Calculated properties

compound & symmetry & case & method & remark & energy of substitution [eV] \\
\hline
SnSi$_7$ & P3m1 & As$_{Sn}$, 1 in 4 & PBEsol & - & -0.18 \\
MgCdSn$_2$P$_4$ & I$\bar{4}$ & Ag$_{Cd}$, 1 in 4 & LDA & doubtful: it includes the strain energy of another functional's geometry & 1.12 \\